[ωB97X-D3(BJ)] Ta(NH2)I4 + NH3 → Ta(NH2)2I3 + HI protolysis transition state in the gas phase, elementary reaction 1 of 2 in the spin-singlet route: H-I distance (bond that the reaction forms) = 2.38 Å, H-I Mayer bond order (bond that the reaction forms) = 0.26
[ωB97X-D3(BJ)] TS of the addition channel leading to V(OH)Cl3I in the gas-phase reaction of VOCl3 with HI, singlet pathway: H-I distance (breaking bond) = 1.95 Å, H-I Mayer bond order (breaking bond) = 0.42, V-I distance (forming bond) = 2.98 Å, V-I Mayer bond order (forming bond) = 0.65, H-O distance (forming bond) = 1.15 Å, H-O Mayer bond order (forming bond) = 0.49